DFT results

When an O atom (bonded to 3 In and 1 Ga; 2.89 Å from the defect) at an O vacancy holding one H (charge +1; as H on metal; the missing O was bonded to 1 In and 3 Ga; nearest metals Ga at 2.0 Å, Ga at 2.3 Å, Ga at 2.4 Å, In at 2.5 Å and Ga at 3.7 Å) in InGaZnO4 with an amorphous structure is calculated with HSE06 on r2SCAN geometries (remark: such values missed their lab check; a learned potential made the glass; the sign means little, as η is near 1), the ¹⁷O quadrupole coupling C_Q (eQV_zz/h) is 2.83 MHz.